First-principles data

gallium vacancy near the interface of an Al$_{2}$O$_{3}$ layer on the Ga-terminated GaAs(001) surface, 9.0 Å into the GaAs from interface 2, the lower cation-terminated (001) face of GaAs against Al2O3, at a site bonded to 4 As
functional: HSE06
remark: one site in one model; a metastable level; the defect moves or rebonds away from this site; not converged with the cell's size; this method missed its lab check
transition level below conduction band of GaAs (0/-1): 1.15 eV
transition level above valence band of amorphous Al2O3 (0/-1): 2.91 eV
transition level below conduction band of amorphous Al2O3 (0/-1): 2.53 eV